clean (110) surface of tungsten, surface W atom (bonded to 10 W, and to O of the adsorbate; 0.1 Å above the adsorbate-free surface's top heavy atom; one of 4 alike) beside reacted BuPO3H2 (split into C4H10O2P (on W) and OH (on W)), adsorbed at an areal density of 0.67/nm² by r²SCAN on r²SCAN+rVV10 geometries (remark: other products may be lower) → W Bader charge (ground state) 0.22 e, Bader charge of W with the core hole (hole charge included) -0.36 e, max–min spread in initial-state W 4f7/2 chemical shifts among like atoms 0.13 eV